Computed values

Q: What does RPBE on rescaled rev-vdW-DF2 geometries give for inward diffusion of C at the Ru/Si-terminated CsCl-type RuSi(110) surface (1.4 C atoms/nm², from its most stable site up to 2.15 Å deep to that 2.15 to 4.3 Å deep) (remark: not checked against measurements; not the effective barrier, as the route passes a lower minimum that would trap the atom)?
A: The transition-state energy relative to the initial state, excluding zero-point energy is 1.93 eV.

Task: estimate the r²SCAN+rVV10 on rescaled rev-vdW-DF2 geometries result for O diffusion in tetragonal WSi₂ from the subsurface toward the Si-terminated (112) facet (1.2 O atoms/nm², from the lowest-energy site at a depth of 2.15–4.3 Å to the lowest-energy site within 2.15 Å below the surface) (remark: not checked against measurements; not the effective barrier, as the route passes a lower minimum that would trap the atom).
Answer: transition-state energy relative to the initial state, excluding zero-point energy 0.33 eV

Task: estimate the rev-vdW-DF2 result for inward diffusion of F at the N-terminated ε-TaN(10-11) surface (1.2 F atoms/nm², from its most stable site up to 2.15 Å deep to that 2.15 to 4.3 Å deep) (remark: not checked against measurements; metastable, as a structure with a displaced host atom lies lower; the saddle leads to a state with a displaced host atom; not the effective barrier, as the route passes a lower minimum that would trap the atom).
Answer: transition-state energy relative to the initial state, excluding zero-point energy 2.47 eV

Task: estimate the RPBE on rescaled rev-vdW-DF2 geometries result for outward diffusion of H at the stepped Ir(211) surface (the most weakly bound atom of an adsorbed layer of 15.1 H atoms/nm² (11 per cell), with the others left on the surface, from its most stable site 2.15 to 4.3 Å deep to that up to 2.15 Å deep) (remark: not checked against measurements; not the effective barrier, as the route passes a lower minimum that would trap the atom).
Answer: transition-state energy relative to the initial state, excluding zero-point energy 0.20 eV

Q: What does rev-vdW-DF2 give for outward diffusion of P at the Ni/Si-terminated NiSi(111) surface (axes b < a < c, 1.3 P atoms/nm², from its most stable site up to 2.15 Å deep to that on the surface) (remark: not checked against measurements; metastable, as a structure with a displaced host atom lies over 1 eV lower; the saddle leads to a state with a displaced host atom; not the effective barrier, as the route passes a lower minimum that would trap the atom)?
A: The transition-state energy relative to the initial state, excluding zero-point energy is 0.03 eV.

Task: estimate the rev-vdW-DF2 result for inward diffusion of B at the ferromagnetic Ni(100) surface (1.8 B atoms/nm², from its most stable site up to 2.15 Å deep to that 2.15 to 4.3 Å deep) (remark: not checked against measurements; a host atom moved far off its site; a whole plane shifted sideways, so it may depend on the slab's size; the saddle leads to a state with a displaced host atom; not the effective barrier, as the route passes a lower minimum that would trap the atom).
Answer: transition-state energy relative to the initial state, excluding zero-point energy 1.40 eV

Task: estimate the BEEF-vdW on rescaled rev-vdW-DF2 geometries result for upward diffusion of subsurface silicon at the Al/Ni-terminated (110) facet of NiAl (Si coverage 1.4 nm⁻², outward, lowest-energy site at 2.15–4.3 Å depth → lowest-energy surface site) (remark: not checked against measurements; metastable, as a structure with a displaced host atom lies over 1 eV lower; not the effective barrier, as the route passes a lower minimum that would trap the atom).
Answer: transition-state energy relative to the initial state, excluding zero-point energy 0.06 eV